| formula | symmetry | system | method | remark | top zone-centre optical mode [cm⁻¹] |
|---|---|---|---|---|---|
| distrontium copper trioxide | Immm | [001] axis strained by +2%, remaining dimensions unchanged | PBEsol | without LO-TO splitting | 521 |
| Sr3Sc2O7 | I4/mmm | on the lattice of Ba3Sc2O7 | PBEsol | without LO-TO splitting | 512 |
| WGeSi | F222 | - | SevenNet-l3i5 (machine-learned potential) | doubtful: it relaxed to a cell whose proportions differ from the given one's by over 8%; without LO-TO splitting | 359 |
| MgCd3O4 | Pmmm | - | PBEsol | without LO-TO splitting | 475 |
| CoSc3N | Pm-3m | - | PET-OMat-S (machine-learned potential) | without LO-TO splitting | 468 |
| SrTiP2O8 | P-3 | - | SevenNet-l3i5 (machine-learned potential) | without LO-TO splitting | 1129 |
| tellurium disulfide | C2 | +4.5% shear, axes [001] and [010] | rVV10 | doubtful: it relaxed to a cell whose proportions differ from the given one's by over 8%; without LO-TO splitting | 359 |
| PdNiSn | P4/nmm | - | SevenNet-l3i5 (machine-learned potential) | without LO-TO splitting | 235 |
| CsRbLi4I6 | C2/m | - | PET-MAD-S 1.6 (machine-learned potential) | without LO-TO splitting | 294 |
| Y2CoAl3 | Cm | - | PBEsol | without LO-TO splitting | 355 |
| KRbSrZn2Se4 | Cm | - | SevenNet-l3i5+D3(BJ) (machine-learned potential) | without LO-TO splitting | 230 |
| CoPtNi2 | P4/mmm | - | SevenNet-0 (machine-learned potential) | without LO-TO splitting | 234 |
| HfTi3Mo2Pt2 | I4mm | biaxially strained by +1.2% in the (110) plane | PBEsol | without LO-TO splitting | 291 |
| Mg4ZnS3Se2 | R3m | - | PBEsol | without LO-TO splitting | 393 |
| W2Ag | Fmmm | - | EAM (force field) | without LO-TO splitting | 200 |
| ScHfZr3 | Cm | +0.8% biaxial strain in the (001) plane | PBEsol | without LO-TO splitting | 197 |